Computed values

Cr2YLiO8 (No. 119)
functional: r²SCAN
nearest neighbours (Cr–O): 1.63 Å
nearest neighbours (Y–O): 2.28 Å
nearest neighbours (Li–O): 2.29 Å